Simulation summary

## ordered Zn0.125Hg0.875Se0.25Te0.5S0.25 (P1)
DFT-PBEsol results
volume per atom: 29.6 Å³ per atom

## AuInO2 (R-3m)
DFT-HSE06 results
volume per atom: 14.7 Å³ per atom

## CaZnAsH (R-3m)
PET-OMat-S (machine-learned potential) results
volume per atom: 18.2 Å³ per atom

## La2SnO (P4/nmm)
r2SCAN+D3(BJ) results
volume per atom: 26.3 Å³ per atom

## Cu2BiO4 (I41/a)
SevenNet-0 (machine-learned potential) results
volume per atom: 11.9 Å³ per atom

## SrLa2 (P-3m1)
DFT-r2SCAN results
volume per atom: 43.1 Å³ per atom

## Cr3Co (Immm)
DFT-r2SCAN results
remark: doubtful
volume per atom: 11.2 Å³ per atom

## CrMo2C2 (C2/m)
DFT-r2SCAN results
volume per atom: 11.1 Å³ per atom